crystal	space group	system	theory	remark	result
outward nitrogen transport at the (10-11)-oriented ruthenium surface	-	the most weakly bound atom of an adsorbed layer of 4.5 N atoms/nm² (3 per cell), with the others left on the surface, from its most stable site 2.15 to 4.3 Å deep to that up to 2.15 Å deep	BEEF-vdW on rescaled rev-vdW-DF2 geometries	not checked against measurements; not the effective barrier, as the route passes a lower minimum that would trap the atom	transition-state energy relative to the initial state, excluding zero-point energy 1.11 eV
B1 MgO	-	N substituting for O, net spin 0 μB at charge +3 and 1 μB at charge +2	r²SCAN	it has rearranged away from the named sites; the spin is unsure; one charge is never the lowest (negative U); one charge would lose its carrier to a band; from an extrapolated curve; such values missed their lab check	lattice relaxation energy in charge state +3, starting from the relaxed structure of charge state +2 1.44 eV
single Ir adatom at an A step (with a square microfacet) of fcc Co(111)	-	-	transition-state theory on RPBE	the same calculation in r2SCAN+rVV10 missed its lab check on barriers	adatom jump rate per path on the terrace at 25 °C 2.5e+10 s⁻¹; adatom jump rate per path on the terrace at 100 °C 6e+10 s⁻¹
a single Pb adatom on bare TaC(100)	-	-	r2SCAN+rVV10	this method missed its lab check on metal adatoms	E<sub>b</sub> of the adatom relative to the free atom (negative = bound) -3.156 eV
wurtzite GaN	P63mc	As on N's site next to Fe on Ga's site, charge +1, spin 2, about C3v symmetry, nucleus: N with 1 Fe at 1.91 Å and 3 Ga at 1.95 to 1.98 Å, 1.91 Å from the atom with the most spin, mean of 3 alike	HSE06	may be spin-contaminated	¹⁴N HFC principal value A<sub>ii</sub> (lowest in magnitude) 2.69 MHz; ¹⁴N HFC principal value A<sub>ii</sub> (second largest in magnitude) 3.28 MHz; largest-magnitude principal value of the ¹⁴N hyperfine tensor 5.33 MHz; core polarisation term of the ¹⁴N isotropic HFCC -1.46 MHz
diamond (C)	-	complex formed by substitutional Mg and substitutional Ge, net spin 1 μB at charge -1 and 0 μB at charge -2	HSE06	it has rearranged away from the named sites; the pair isn't bound at some charges; such values missed their lab check	luminescence band width at 0 K for capture of a hole by the defect with charge -2 0.33 eV
aqueous-phase conversion of [TaO(H<sub>3</sub>SiO<sub>4</sub>)(OH)<sub>3</sub>(H<sub>2</sub>O)]⁻ to [TaO(H<sub>2</sub>SiO<sub>4</sub>)(OH)<sub>3</sub>(H<sub>2</sub>O)]²⁻ with release of H⁺	-	ligand, in any protonation state: silicate	ωB97M-V/C-PCM//B3LYP-D4 with no outer waters and a literature proton hydration energy	the same calculation in ωB97M-V/SMD missed its lab check	pKa value at 25 °C 15.5
amorphous In-Ga-Zn-O (In:Ga:Zn = 1:1:4)	-	Zn atom (neighbours O at 1.87, 1.89 and 1.94 Å; nearest metal Ga at 2.65 Å; 2.23 Å from the defect) at an O vacancy (charge +2; the missing O was bonded to 1 In and 2 Zn; nearest metals Zn at 1.9 Å, Zn at 2.2 Å, Zn at 2.6 Å, In at 3.0 Å and In at 3.4 Å)	r²SCAN	not checked against measurements; a learned potential made the glass; without the cell's charged background, about 0.2 eV higher per unit of positive charge; with the core hole its sign may differ	Zn 1s binding energy shift without final-state effects, relative to the Zn average in the defect-free film 1.02 eV; defect-induced initial-state shift in the Zn 1s binding energy of the same atom 0.86 eV
cristobalite-like GeSe2	I-42d	I on Se's site, with the pure elements as reservoirs	rev-vdW-DF2 with HSE06 band edges	not checked against measurements	defect formation energy with E<sub>F</sub> halfway between the VBM and CBM 0.79 eV; stable charge state q at midgap E<sub>F</sub> 1 e
amorphous In-Ga-Zn oxide (In:Ga:Zn = 2:1:1)	-	In atom (bonded to 5 O; 3.36 Å from the defect) at interstitial H (charge -1; as a hydroxyl; nearest metals Zn at 2.4 Å, Zn at 2.4 Å, Ga at 2.8 Å, In at 2.9 Å and Ga at 3.0 Å)	HSE06 on r2SCAN geometries	such values missed their lab check, which had only other elements; a learned potential made the glass; it may ionize in a larger cell; metals trap two of the electrons, and in HSE06 such forms are almost never as stable as charge +1	C_Q(¹¹⁵In) 156 MHz
gaseous Co(N(CH3)2)Cl	-	-	ωB97X-D3(BJ)	-	μ 4.46 D
tetragonal GeO<sub>2</sub>	-	Fe substituting for Ge	r2SCAN with HSE06 band edges	a further charge may be stable; this method missed its lab check	q<sub>max</sub> (stable charge states) 1 e; minimum stable charge state -1 e
an extra Na atom in amorphous Ti42Si8N50	-	relaxed from the largest voids, mean over sites	RPBE on r2SCAN geometries	not checked against measurements; a learned potential made the glass	solution energy with respect to elemental bulk Na 0.04 eV
clean Ir(111)	-	band of the C-C stretch of CH bonded to two C and Ru (mixed with the bend of CH bonded to two C and Ru; the lower in wavenumber of 2 such; 5 modes per cell) at the reacting site after the step Ru(EtCp)2 → C14H17Ru* + H* (Ru(EtCp)2 dissociates at a C-H bond of an ethyl's CH3), 1.0 nm² cell	PBEsol	such values missed their lab check in r2SCAN+rVV10; the product may have lower forms	intensity-weighted harmonic frequency ΣI_iω_i/ΣI_i 1359 cm^-1
the gas-phase dissociative electron attachment e⁻ + YH(NEtMe)2 → YH(NEtMe)⁻ + NEtMe	-	-	ωB97M-V//ωB97X-D3(BJ)	not checked against measurements	thermochemical threshold at 0 K 2.99 eV
amorphous gallium-zinc oxide (5:1 Ga:Zn)	-	Ga atom (bonded to 4 O; 3.21 Å from the defect) at interstitial H (charge -1; as H on metal; nearest metals Zn at 1.6 Å, Ga at 1.8 Å, Ga at 2.7 Å, Ga at 2.8 Å and Ga at 2.8 Å)	r²SCAN	such values missed their lab check; a learned potential made the glass; usually not the lowest form at this charge	⁷¹Ga quadrupolar coupling constant C_Q -10.7 MHz; η (EFG) 0.83
BAs (F-43m) with Si on 3.12% of the As sites (1.1×10²¹ cm⁻³)	-	periodic array of neutral dopants, at the undoped r2SCAN lattice, no spin-orbit coupling	r²SCAN	the same calculation in HSE06 missed its lab check	calculated hole-induced band gap change in the pristine host (jellium model, equal carrier density) 0.019 eV; optical effective mass of the undoped host with the same number of holes in a jellium background 0.348 mₑ; unscreened Drude plasma frequency of the pure host with equivalent jellium-compensated hole doping 2.13 eV
gas-phase dissociative electron attachment e⁻ + PtCl2(cod) → PtCl(cod)⁻ (rearranged) + Cl	-	cod: 1,5-cyclooctadiene	ωB97M-V//ωB97X-D3(BJ)	not checked against measurements	thermochemical threshold at 0 K 1.86 eV
gaseous InI3	-	name: indium triiodide	G0W0@ωB97X-D3(BJ)//ωB97X-D3(BJ)	not checked against measurements	binding energy of occupied level 2 counted down from the HOMO, degenerate levels counted once 10.0 eV; binding energy of occupied level 3 counted down from the HOMO, degenerate levels counted once 10.1 eV; binding energy of occupied level 4 counted down from the HOMO, degenerate levels counted once 10.7 eV; binding energy of occupied level 5 counted down from the HOMO, degenerate levels counted once 11.4 eV; binding energy of occupied level 6 counted down from the HOMO, degenerate levels counted once 14.1 eV; binding energy of occupied level 7 counted down from the HOMO, degenerate levels counted once 21.0 eV
shorted capacitor of monoclinic (P21/c) ZrO2 (001) between Ni(001) electrodes	-	8 cation planes thick, clamped to the polar phase's lattice, twofold axis a along the polar phase's long axis, fcc Ni strained to fit the film, abrupt single-domain model	HSE06 band edges on the r2SCAN+rVV10 line-up	this method missed its lab check	interfacial E<sub>C</sub> − E<sub>F</sub> (top and bottom average) 1.48 eV; average p-type Schottky barrier height of the two interfaces 3.81 eV
baddeleyite (ZrO<sub>2</sub>)	-	complex formed by the O vacancy and Mg substituting for Zr, charge -1, spin 1/2, on the O site with 3 Zr at a mean 2.09 Å, about C1 symmetry, nucleus: O with 2 Zr at 2.00 to 2.03 Å and 1 Mg at 2.13 Å, 3.62 Å from the atom with the most spin	r2SCAN on HSE06 geometries	in a test radical the isotropic part was over 25% off the all-electron value	a<sub>iso</sub>(¹⁷O) -12.0 MHz; electron–nuclear dipolar coupling constant T for ¹⁷O (A∥ = A<sub>iso</sub> + 2T) -2.12 MHz
amorphous In-Zn oxide (In:Zn = 1:5)	-	O atom (neighbours Zn at 1.91 Å (which has 4 O), Zn at 1.92 Å (4 O), Zn at 2.12 Å (5 O), Zn at 2.14 Å (4 O); 2.78 Å from the defect) at an O vacancy with one H 2.1 Å away (charge 0; as H on metal; the missing O was bonded to 4 Zn; the metals nearest to the vacant site are Zn at 1.9 Å, Zn at 2.0 Å, Zn at 2.1 Å, Zn at 2.4 Å and Zn at 2.7 Å)	HSE06 on r2SCAN geometries	a learned potential made the glass; it may ionize in a larger cell; this form is never the stable one in HSE06	s-orbital spin population in the atom's PAW sphere 0.008 electrons; p spin population ρ<sub>p</sub> inside the atom's PAW sphere 0.042 electrons
O vacancy with added H near the interface of SiO<sub>2</sub> on the polar faces of GaN	-	1.4 Å into the amorphous SiO2 from interface 2, the N face, (000-1), of GaN against SiO2	r²SCAN	one site in one model; one charge is only metastable; the passivant doesn't stay bonded at the defect; the same calculation in HSE06 missed its lab check	ε(+1/0) − E<sub>VBM</sub>, GaN 3.52 eV
β-Ga<sub>2</sub>O<sub>3</sub>	-	complex formed by the H interstitial and the Ga vacancy, on the Ga site with 4 O neighbours at a mean 1.84 Å, net spin 2 μB at charge 0 and 1 μB at charge -1, in a metastable form at charge 0	r2SCAN + one-dimensional multiphonon theory with HSE06 coupling	one charge is never the lowest (negative U); the spin is unsure; from an extrapolated curve; other routes probably dominate; such values missed their lab check badly, and real capture can be far faster	σ<sub>n</sub> (direct multiphonon, 300 K, q = 0) 1.6e-24 cm²